Calculated properties

Crystal & Case & Theory & Remark & Estimated asymptotic outward kinetic energy of S for an initial recoil energy of 7.819 eV [eV] & Estimated asymptotic outward kinetic energy of S for an initial recoil energy of 9.714 eV [eV] \\
\hline
bare zinc-blende ZnS(110) & recoil ejection of S from the surface, kick along the outward normal to the S atom, which has 3 S-Zn bonds to the surface and lies 0.01 Å below the highest atom, 1.22 nm² cell at 0 K & r2SCAN molecular dynamics & not checked against measurements & 0.15 & 2.40 \\